NbVI6 (P-31m), uniaxially strained by +1.5% along [11-20]; rev-vdW-DF2; calculated bandgap energy: 0.00 eV
SrY2Cl8 (P4/mmm); HSE06; calculated bandgap energy: 4.62 eV
Ni2S3 (R-3m), at 4.5 GPa; MS-PBEl; calculated bandgap energy: 0.00 eV
La4SeS3O4 (Cm), at 6 GPa; HSE06@PBE; calculated bandgap energy: 2.14 eV